Crystal & System & Method & Remark & Result \\
\hline
Sb in place of one Ti atom 0.4 Å below the Si/Ti-terminated TiSi(210) surface & axes b < c < a, Sb relaxes off the site & rev-vdW-DF2 & - & height of Sb above the clean surface's top atoms 1.25 Å; displacement of Sb from the lattice site 2.13 Å; distance from Sb to the nearest Si 2.63 Å; distance from Sb to the nearest Ti 2.80 Å; Bader charge of Sb -0.09 e; largest displacement of a host atom 0.24 Å \\
ScSi(010) slab with one Sb atom substituted at the Si site 5.4 Å below its Sc-terminated surface & axes c < a < b & rev-vdW-DF2 & run without spin, though it may be magnetic & height of Sb above the clean surface's top atoms -5.21 Å; displacement of Sb from the lattice site 0.18 Å; distance from Sb to the nearest Si 2.67 Å; distance from Sb to the nearest Sc 2.79 Å; Bader charge of Sb -1.24 e; largest displacement of a host atom 0.21 Å \\